α-aluminum oxide, Zn interstitial defect (Zn(i)), charge +2, no free-carrier scattering, 1e20 defects/cm³; PBEsol (partly with r2SCAN force constants) + T-matrix and Boltzmann transport (remark: the same calculation in r2SCAN missed its lab check on dopants that give free carriers; the defect's scattering is probably a little low); mean phonon-defect scattering rate from the force-constant change alone (2 THz): 1.2 ns⁻¹; mean phonon-defect scattering rate from the force-constant change alone (3 THz): 6.2 ns⁻¹; mean phonon-defect scattering rate from the force-constant change alone (4 THz): 21 ns⁻¹; mean phonon-defect scattering rate from the force-constant change alone (6 THz): 170 ns⁻¹; mean phonon-defect scattering rate from the force-constant change alone (8 THz): 180 ns⁻¹; mean phonon-defect scattering rate from the force-constant change alone (12 THz): 200 ns⁻¹
free-standing (111) slab of polar orthorhombic (Pca21) Hf0.5Zr0.5O2 with 5 cation layers, polar axis c, Hf and Zr in alternate planes, with 1 × (O replaced by 2 F) on each face per 45 Å² cell; r2SCAN+rVV10 (remark: not checked against measurements); energy of the crystal that it was cut from relative to the bulk monoclinic (P21/c) phase: 38.7 meV per cation; vacuum level at the polarization's positive face minus that at its negative face: -1.49 eV; change in ionisation energy from the bare film (from the bulk band edge, mean of both faces): 0.87 eV
single gas-phase pair of neutral Pd and Hg atoms, lowest electronic state found, spin-unrestricted; scalar-relativistic r2SCAN; net number of unpaired spins (0.4 Å apart): 2; net number of unpaired spins (0.45 Å apart): 2; net number of unpaired spins (0.6 Å apart): 0.00; net number of unpaired spins (0.7 Å apart): 0.00; net number of unpaired spins (0.8 Å apart): 0.00; net number of unpaired spins (0.9 Å apart): 0.00
isolated Hf adatom on an unsupported InSe monolayer; DFT-HSE06; most stable charge with Fermi level in mid gap: 0.00 e; highest stable charge: 2 e; lowest stable charge: 0.00 e
hydroxylated (101) surface of α-cristobalite SiO2, 4.9 OH nm⁻², all single silanols, reaction O-BCl2* + NH3 → O-BCl(NH2)* + HCl (co-reactant's ligand exchange; following O-H* + BCl3 → O-BCl2* + HCl; the grafted B is bonded to one O of the surface), 1.63 nm² cell; ωB97M-V//r2SCAN+rVV10 (remark: r2SCAN+rVV10 missed its lab check on barriers; other bonds change too); overall barrier (largest rise from any state to a later one, desorption included): 1.13 eV
c-indium(III) oxide, Li substitutional on In (LiIn), on the In site with 6 O neighbours at a mean 2.19 Å, net spin 1 μB at charge -1 and 0 μB at charge -2; DFT-r2SCAN (remark: one charge is never the lowest (negative U); from an extrapolated curve; such values missed their lab check); relaxation energy (charge -1, from the geometry of charge -2): 0.44 eV; Huang Rhys factor (charge -1, from the geometry of charge -2): 13
gas-phase electron–LuBr3 collision process yielding the LuBr2⁺ fragment ion, a neutral Br atom and 2 free electrons; PBE0-D3(BJ)//ωB97X-D3(BJ) (remark: not checked against measurements); thermochemical threshold energy at 0 K: 11.40 eV
anatase-phase TiO2 with 2 La substituted for Ti and 1 O atom removed in a cell of 16 formula units, lowest arrangement found, stress-free, space group P1, the ideal anatase cell's axes a ≤ b, single domain at 0 K and fixed strain; r2SCAN+rVV10 with PBEsol's Born charges and ε∞ (remark: this method missed its lab check; the anatase cell is partly reconstructed; functionals give different space groups; the cell is polar, so this may be a frozen ferroelectric's response); mean static permittivity: 43.1; static permittivity along a: 62.4; static permittivity along b: 41.2; static permittivity along c: 25.8
RhHfSi (Pnma, #62), r2SCAN structure, axes b < a < c; r2SCAN + spin-orbit coupling + Boltzmann transport with a constant mean free path (remark: the same calculation in r2SCAN missed its lab check; a component's sign depends on the scattering that is assumed); ordinary weak-field Hall coefficient at 295 K (negative if electron-like) (field along a): -0.632 ×10⁻¹⁰ m³/C; ordinary weak-field Hall coefficient at 295 K (negative if electron-like) (field along b): 2.36 ×10⁻¹⁰ m³/C; ordinary weak-field Hall coefficient at 295 K (negative if electron-like) (field along c): 0.512 ×10⁻¹⁰ m³/C; ordinary weak-field Hall coefficient at 295 K (negative if electron-like) (averaged over directions): 0.746 ×10⁻¹⁰ m³/C
atomic bromine (one atom) on a pristine freestanding monolayer h-BN nanosheet; transition-state theory on rev-vdW-DF2 on r2SCAN+rVV10 geometries (remark: not checked against measurements; bonds of the sheet break open; the atom probably desorbs more easily than it passes; rough, by a factor of ten or more; no tunnelling); log10 of the rate of crossing the barrier through the sheet in s⁻¹ (from where it lands, 25 °C): -158.3; log10 of the rate of crossing the barrier through the sheet in s⁻¹ (from where it lands, 400 °C): -63.9
reaction Ru(C2H5)Cp(CO)2* → Ru(C2H4)Cp(CO)2* + H* on Ru(0001) precovered with 10.1 O per nm², 1.59 nm² cell; r2SCAN+rVV10//rev-vdW-DF2 (remark: the same calculation in rev-vdW-DF2 missed its lab check on clean surfaces' barriers); activation barrier from the adsorbed reactant: 1.07 eV
single gas-phase pair of neutral O and W atoms, lowest electronic state found, head-on collision, by centre-of-mass energy; scalar-relativistic LDA (remark: not checked against measurements; lacks spin-orbit coupling, which matters here); distance of closest approach (at 1 eV): 1.260 Å; distance of closest approach (at 3 eV): 1.234 Å; distance of closest approach (at 10 eV): 1.166 Å; distance of closest approach (at 30 eV): 1.045 Å; distance of closest approach (at 100 eV): 0.858 Å
cyclo[CCHCH(O)CHCHCH]* → cyclo[CCH(O)CHCCHCH]* + H* on W(110); optB88-vdW//rev-vdW-DF2 (remark: the same calculation in rev-vdW-DF2 missed its lab check); activation barrier from the adsorbed reactant: 1.21 eV
dissociation step cyclo[CH(SiCl3)CHCHCHCH]_ads → Cp_ads + SiCl3_ads on a δ-Ni2Si(100) slab terminated by Ni (bulk cell axes b < a < c); r2SCAN+rVV10//rev-vdW-DF2 (remark: the same calculation in rev-vdW-DF2 missed its lab check); activation barrier from the adsorbed reactant: 1.42 eV; energy of the transition state relative to the gas-phase reactant: -1.03 eV
Al2O3 film on a cation-terminated (001) In0.5Ga0.5As substrate, O atom (bonded to 2 Al at 1.78 to 1.90 Å and 1 In at 2.05 Å; 4.7 Å from the defect's centre; 1.4 Å into the amorphous Al2O3 from the interface) at an O vacancy (charge 0; 4.5 Å into the amorphous Al2O3 from the interface) in a stack; r2SCAN ΔSCF on HSE06 geometries (remark: atoms' shifts narrowly missed their lab check; one small model of the interface; the alloy is an ordered stand-in); core-level O 1s binding-energy shift (relative to the same atom without the defect): -0.04 eV
hydroxylated monoclinic HfO2(-111) surface (2.3 terminal OH/nm², 2.3 bridging OH/nm²), P atom (bonded to 3 H, and to Hf of the surface) of intact adsorbed PH3, coverage 0.76 per nm²; r2SCAN ΔSCF on r2SCAN+rVV10 geometries (remark: its lab check passed, but had no case like this); core-level P 2p3/2 binding energy (from the vacuum level of the adsorbate-free surface, calibrated to one measured line): 136.38 eV